Calculated properties

Task: estimate the r²SCAN ΔSCF on r²SCAN+rVV10 geometries result for a Cl atom (bonded to B; one of 3 alike) of intact adsorbed BCl3 on (101) surface of α-cristobalite SiO2 bearing 2.4 trimethylsiloxy and 2.4 OH groups per square nanometer (at a coverage of 0.61/nm²) (remark: its lab check passed, but had no case like this; one of several forms of this termination; at best metastable, as a reacted form is lower).
Answer: Cl 2p3/2 core-electron binding energy (CEBE) from the adsorbate-free substrate's vacuum level on a scale anchored to one measured line 204.29 eV

Q: What does PBEsol ΔSCF on r²SCAN+rVV10 geometries give for a Cl atom (in Cl2Ti; bonded to Ti, and to Ru of the surface; one of 2 alike) of the adsorbed product of the step TiCl3* → TiCl2* + Cl* (earlier: TiCl4 dissociates at its bond to Cl) on clean (0001) surface of ruthenium (at a coverage of 0.99/nm²) (remark: its lab check passed, but had no case like this; the product may have lower forms)?
A: The Cl 2p3/2 core-level binding energy (CLBE, Fermi-level reference, aligned to one measured peak) is 198.70 eV.

Q: What does PBEsol ΔSCF on r²SCAN+rVV10 geometries give for a Cl atom (bonded to Ta; Cl-Ta 2.27 Å) of intact adsorbed TaCl5 on clean (010) face of orthorhombic NiSi (Pnma, shortest axis b) (at a coverage of 0.89/nm²) (remark: its lab check passed, but had no case like this; the thin slab distorts; the surface is metastable, as it has a lower form; at best metastable, as a reacted form is lower)?
A: The Cl 2p3/2 core-level binding energy (CLBE, Fermi-level reference, aligned to one measured peak) is 198.95 eV.

Q: What does PBEsol ΔSCF on r²SCAN+rVV10 geometries give for a Cl atom (bonded to 3 Mo of the surface) of the adsorbed product of the step HfCl4 → HfCl3* + Cl* on clean (110) surface of molybdenum (at a coverage of 0.89/nm²) (remark: its lab check passed, but had no case like this; the product may have lower forms)?
A: The Cl 2p3/2 core-level binding energy (CLBE, Fermi-level reference, aligned to one measured peak) is 199.46 eV.

Q: What does PBEsol ΔSCF on r²SCAN+rVV10 geometries give for a surface Cl atom (bonded to Si of the adsorbate; 3.6 Å above the adsorbate-free surface's top heavy atom) beside reacted Si2H6 (split into ClH3Si (with Cl from the slab, with no bond to the surface) and SiH3 (on Si)) on Si(100)-(2×1):Cl with Cl–Si–Si–Cl dimers (at a coverage of 0.85/nm²) (remark: its lab check passed, but had no case like this; other products may be lower)?
A: The Cl 2p3/2 core-electron binding energy (CEBE) from the adsorbate-free substrate's vacuum level on a scale anchored to one measured line is 205.14 eV.

Q: What does HSE06 ΔSCF on r²SCAN+rVV10 geometries give for a Cl atom (bonded to Si; Cl-Si 2.03 Å; one of 4 alike) of intact adsorbed Si2Cl6 on amorphous Al2O3 with 7.2 OH per nm² (coverage 0.90 per nm²) (remark: its lab check passed, but had no case like this; one small patch, and a learned potential made the glass; the surface is metastable, as it has a lower form; a bond of the surface opens)?
A: The Cl 2p3/2 core-electron binding energy (CEBE) from the adsorbate-free substrate's vacuum level on a scale anchored to one measured line is 204.80 eV.

Q: What does PBEsol ΔSCF on r²SCAN+rVV10 geometries give for a Cl atom (bonded to Hf of the surface; accepting an H bond from O) of reacted SiCl4 (split into Cl3Si (on Hf and O) and Cl (on Hf)) on hydroxylated monoclinic HfO2(-111), with 2.3 terminal OH and 2.3 bridging OH per nm² (coverage 0.76 per nm²) (remark: its lab check passed, but had no case like this; other products may be lower)?
A: The Cl 2p3/2 core-electron binding energy (CEBE) from the adsorbate-free substrate's vacuum level on a scale anchored to one measured line is 202.81 eV.